{"formula": "single Ru adatom on the Cu_0.75Zr_0.25 top layer of Cu(100)", "xc": "r²SCAN+rVV10", "remark": "this method missed its lab check on metal adatoms; a lower site may have been missed; the added element's arrangement is assumed; one such structure, met by chance", "E_ads relative to the isolated atom, incorporated or surface-restructured configuration [eV]": -6.290}
{"formula": "single Ir adatom at an Mn-substituted A-type step of Ir(111), with every second edge atom replaced by Mn", "xc": "DFT-PBEsol", "remark": "the same calculation in r2SCAN+rVV10 missed its lab check on metal adatoms; the added element's arrangement is assumed; one such structure, met by chance", "E_ads relative to the isolated atom, incorporated or surface-restructured configuration [eV]": -8.559}
{"formula": "Co adatom (single) on Co(0001), top layer Co_3Bi in composition", "xc": "RPBE", "remark": "the same calculation in r2SCAN+rVV10 missed its lab check on metal adatoms; the added element's arrangement is assumed; one such structure, met by chance", "E_ads relative to the isolated atom, incorporated or surface-restructured configuration [eV]": -4.546}
{"formula": "a single Mo adatom on two layers of pseudomorphic Pt on Ru(0001)", "xc": "r²SCAN+rVV10", "remark": "this method missed its lab check on metal adatoms; probably depends on the cell's size; functionals disagree on its spin; the added element's arrangement is assumed; one such structure, met by chance", "E_ads relative to the isolated atom, incorporated or surface-restructured configuration [eV]": -4.870}
{"formula": "a single Rh adatom on W(110), with half a layer of O in threefold hollows (2×1)", "xc": "r²SCAN+rVV10", "remark": "this method missed its lab check on metal adatoms; one such structure, met by chance", "E_ads relative to the isolated atom, incorporated or surface-restructured configuration [eV]": -5.444}
{"formula": "Si/β-Si3N4(0001) (single adatom, clean surface)", "xc": "r²SCAN+rVV10", "remark": "not checked against measurements; the surface is metastable, as it has a lower form; one such structure, met by chance", "E_ads relative to the isolated atom, incorporated or surface-restructured configuration [eV]": -5.536}
{"formula": "single Ru adatom on Rh(111) covered by one pseudomorphic Cu layer", "xc": "DFT-PBEsol", "remark": "the same calculation in r2SCAN+rVV10 missed its lab check on metal adatoms; functionals disagree on its spin; the added element's arrangement is assumed; one such structure, met by chance", "E_ads relative to the isolated atom, incorporated or surface-restructured configuration [eV]": -6.027}
{"formula": "single Ru adatom on clean InAs(110)", "xc": "r²SCAN+rVV10", "remark": "this method missed its lab check on metal adatoms; functionals disagree on its spin; one such structure, met by chance", "E_ads relative to the isolated atom, incorporated or surface-restructured configuration [eV]": -4.089}
{"formula": "single Mo adatom on the Ta_0.75Pb_0.25 top layer of Ta(110)", "xc": "r²SCAN+rVV10", "remark": "this method missed its lab check on metal adatoms; the added element's arrangement is assumed; one such structure, met by chance", "E_ads relative to the isolated atom, incorporated or surface-restructured configuration [eV]": -5.829}
{"formula": "single Ru adatom on clean InP(110)", "xc": "r²SCAN+rVV10", "remark": "this method missed its lab check on metal adatoms; one such structure, met by chance", "E_ads relative to the isolated atom, incorporated or surface-restructured configuration [eV]": -4.219}
{"formula": "a single C adatom on bare tetragonal W2N(001), of the β-Mo2N type", "xc": "rev-vdW-DF2", "remark": "not checked against measurements; the surface is metastable, as it has a lower form; one such structure, met by chance", "E_ads relative to the isolated atom, incorporated or surface-restructured configuration [eV]": -8.155}
{"formula": "isolated Ni atom on 2×1-reconstructed Si(100) with each dimer atom capped by one Cl", "xc": "r²SCAN+rVV10", "remark": "this method missed its lab check on metal adatoms; one such structure, met by chance", "E_ads relative to the isolated atom, incorporated or surface-restructured configuration [eV]": -4.201}
{"formula": "a single Mo adatom on Mo(110) with Pb in a quarter of its top layer", "xc": "r²SCAN+rVV10", "remark": "this method missed its lab check on metal adatoms; the added element's arrangement is assumed; one such structure, met by chance", "E_ads relative to the isolated atom, incorporated or surface-restructured configuration [eV]": -6.146}
{"formula": "isolated W adatom on single-layer MoS2", "xc": "r²SCAN+rVV10", "remark": "this method missed its lab check on metal adatoms; one such structure, met by chance", "E_ads relative to the isolated atom, incorporated or surface-restructured configuration [eV]": -4.421}